DFT-HSE06 predicts that a sheet of CoSb2F12 (P-1) (1 layer) has an ionization potential of 10.06 eV. r2SCAN+D3(BJ) gives a two-dimensional (2D) nanosheet of UO₂Br (Cmcm, orthorhombic) (1 layer) an ionization potential of 6.08 eV. DFT-PBEsol gives a (100)-oriented Ga₂InAs₂Sb surface (Imm2, orthorhombic) (8.4 Å film) an ionization potential of 4.76 eV. SG4 gives a (100)-oriented ordered AgTe₀.₅S₀.₅ surface (Cmc2₁, orthorhombic) (11.1 Å film) an ionization potential of 4.69 eV. SG4 gives a (11-20)-oriented ZnRbP surface (P-6m2, hexagonal) (12.2 Å film) an ionization potential of 3.22 eV. rSCAN gives the (10-11) surface of hexagonal La2O3 (P-3m1) (11.8 Å film) an ionization potential of 2.45 eV. r2SCAN+D4 predicts that a (11-20)-oriented Ac₂S₂Te surface (P-3m1, trigonal) (9.7 Å film) has an ionization potential of 4.54 eV. DFT-PBEsol predicts that a (11-20)-oriented MnKSbI₆ surface (P312, trigonal) (15.1 Å film) has an ionization potential of 5.62 eV.